## amorphous SiO2 with a methylated surface, used as a model of SiOCH, having 2.8 Si-CH3 and 1.4 OH per square nanometer, reaction Ru(tmm)(CO)3 → Ru(tmm)(CO)2* + CO (Ru(tmm)(CO)3 = tricarbonyl(trimethylenemethane)ruthenium), 1.45 nm² of surface per supercell
r2SCAN+rVV10 results
remark: one patch of a glass that a learned potential made; the slab may have a lower form
d_TS(Ru–O) of the bond formed in the reaction: 2.69 Å
d_TS(Ru–C) of the bond cleaved in the reaction: 2.66 Å
lower bound on ν_imag of the transition state: 109 1/cm